Computed values

SnGe (space group P-3m1) / WC / polycrystalline transverse sound velocity: 2.018 km s⁻¹ / ΘD (elastic): 217.5 K
ordered Si0.5Ge0.5 (space group Imm2) / r2SCAN / polycrystalline transverse sound velocity: 3.986 km s⁻¹ / ΘD (elastic): 472.2 K
NiIr (space group Fd-3m) / MACE-MPA-0 (machine-learned potential) / polycrystalline transverse sound velocity: 2.909 km s⁻¹ / ΘD (elastic): 411.3 K
In2AlPAs2 (space group I-4m2) / PBE / polycrystalline transverse sound velocity: 2.629 km s⁻¹ / ΘD (elastic): 292.6 K
ordered Ge0.125Si0.875C (space group P3m1) / PBE / polycrystalline transverse sound velocity: 7.139 km s⁻¹ / ΘD (elastic): 1061 K
Ca2CdSb (space group Amm2) / LDA / polycrystalline transverse sound velocity: 2.437 km s⁻¹ / ΘD (elastic): 265.4 K
Cs2Se3 (space group Cmc2_1) / PBEsol / polycrystalline transverse sound velocity: 1.244 km s⁻¹ / ΘD (elastic): 124.6 K
MnNi3Al2 (space group I4/mmm), I4/mmm order with 67% unlike pairs / MACE-MPA-0 (machine-learned potential) / polycrystalline transverse sound velocity: 2.866 km s⁻¹ / ΘD (elastic): 416.7 K
ordered GaP0.5As0.25Sb0.25 (space group Cm) / r2SCAN / polycrystalline transverse sound velocity: 3.117 km s⁻¹ / ΘD (elastic): 362.1 K
ordered CuIn0.5Al0.5O2 (space group P2/m) / PBE / polycrystalline transverse sound velocity: 3.061 km s⁻¹ / ΘD (elastic): 444.1 K
ordered CdSnAs0.5P1.5 (space group Pc) / PET-OMAD-S (machine-learned potential) / polycrystalline transverse sound velocity: 2.289 km s⁻¹ / ΘD (elastic): 257.7 K
ordered W0.25Mo0.75N (space group Fdd2) / MACE-MPA-0 (machine-learned potential) / polycrystalline transverse sound velocity: 4.416 km s⁻¹ / ΘD (elastic): 681.6 K
Ga3PAs2 (space group I-4m2) / PBE / polycrystalline transverse sound velocity: 3.042 km s⁻¹ / ΘD (elastic): 354.0 K
TaSi (space group Cmmm) / r2SCAN / polycrystalline transverse sound velocity: 2.971 km s⁻¹ / ΘD (elastic): 394.5 K
CSi3 (space group P3m1) / PBEsol / polycrystalline transverse sound velocity: 4.537 km s⁻¹ / ΘD (elastic): 616.9 K
ordered AlSb0.5As0.5 (space group P-4m2) / LDA / polycrystalline transverse sound velocity: 2.913 km s⁻¹ / ΘD (elastic): 329.0 K
anatase titania / PBEsol / polycrystalline transverse sound velocity: 3.849 km s⁻¹ / ΘD (elastic): 574.9 K; vs experiment: TiO2 (rutile, P42/mnm): transverse speed of sound = 5400 m/s (average value), Debye temperature = 780 K (low-temperature limit)
Ga4P3As (space group Pm) / r2SCAN / polycrystalline transverse sound velocity: 3.513 km s⁻¹ / ΘD (elastic): 421.2 K
hafnium germanate (space group Cmmm) / PBEsol / polycrystalline transverse sound velocity: 3.825 km s⁻¹ / ΘD (elastic): 570.2 K
ordered Hg0.25Zn0.75S0.5Se0.5 (space group Pmm2) / PBEsol / polycrystalline transverse sound velocity: 2.100 km s⁻¹ / ΘD (elastic): 249.3 K
AlBPSb (space group R3m) / PBE / polycrystalline transverse sound velocity: 3.818 km s⁻¹ / ΘD (elastic): 464.7 K
TlCl (space group Pm-3m) / LDA / polycrystalline transverse sound velocity: 1.350 km s⁻¹ / ΘD (elastic): 153.0 K; vs experiment: transverse speed of sound = 1.159 km/s (CsCl type, 298 K, Hill average from single-crystal constants, ultrasonic pulse), Debye temperature = 125 K
rocksalt indium(III) nitride (space group Fm-3m) / rev-vdW-DF2 / polycrystalline transverse sound velocity: 3.472 km s⁻¹ / ΘD (elastic): 486.7 K; vs experiment: InN (P63mc): Debye temperature = 660 K (298 K)
ordered CdSe0.5Te0.5 (space group R3m) / PBEsol / polycrystalline transverse sound velocity: 1.603 km s⁻¹ / ΘD (elastic): 171.2 K
alpha-tungsten(VI) oxide (space group P4/nmm) / r2SCAN / polycrystalline transverse sound velocity: 3.760 km s⁻¹ / ΘD (elastic): 516.5 K; vs experiment: WO3 (phase not stated): Debye temperature = 380 K (1 to 55 K, calorimetric, heat capacity)
YSc2In2N5 (space group P1) / SevenNet-l3i5 (machine-learned potential) / polycrystalline transverse sound velocity: 3.787 km s⁻¹ / ΘD (elastic): 536.3 K
NbMo (space group Cmmm) / PBEsol / polycrystalline transverse sound velocity: 2.964 km s⁻¹ / ΘD (elastic): 390.8 K; vs experiment: Nb0.5Mo0.5 (alloy, bcc, Im-3m): Debye temperature = 380 K (calorimetric)
cubic zirconium dioxide (space group Fm-3m) / PBEsol / polycrystalline transverse sound velocity: 4.197 km s⁻¹ / ΘD (elastic): 631.7 K; vs experiment: ZrO2 (phase not stated): transverse speed of sound = 3660 m/s, or 3.66 km/s (ceramic, sample density 5.70 g/cm3)
ordered AlSb0.25As0.75 (space group P3m1) / PBEsol / polycrystalline transverse sound velocity: 2.995 km s⁻¹ / ΘD (elastic): 342.4 K
VTiN2 (space group P-3m1) / LDA / polycrystalline transverse sound velocity: 5.851 km s⁻¹ / ΘD (elastic): 932.9 K
SnSi7 (space group I-42m) / PBE / polycrystalline transverse sound velocity: 4.292 km s⁻¹ / ΘD (elastic): 504.3 K
layered hexagonal aluminum nitride (space group P6_3/mmc), relaxed from P63/mmc / PW91 / polycrystalline transverse sound velocity: 5.993 km s⁻¹ / ΘD (elastic): 921.4 K; vs experiment: AlN (wurtzite, P63mc): transverse speed of sound = 6333 m/s, Debye temperature = 1150 K